{"formula": "bare Cu(111) versus hydroxylated monoclinic ZrO2(-111), with 4.5 bridging OH per nm²", "case": "initial uptake of Hf(NO3)4 with no inhibitor, precursor at 10 Pa", "xc": "transition-state theory on optB88-vdW//r²SCAN+rVV10 (no better than guessing on published processes)", "remark": "r2SCAN+rVV10 missed its lab check on sticking probabilities; first steps on ideal surfaces, not a film's selectivity; this approach missed its lab check on selectivity; uptake on Cu(111) may be too high; uptake on ZrO2 may be too high", "log10 of the uptake rate ratio of Cu(111) to ZrO2 at 150 °C": 0.0, "log10 of the uptake rate ratio of Cu(111) to ZrO2 at 250 °C": 0.0, "log10 of the uptake rate ratio of Cu(111) to ZrO2 at 350 °C": 0.0}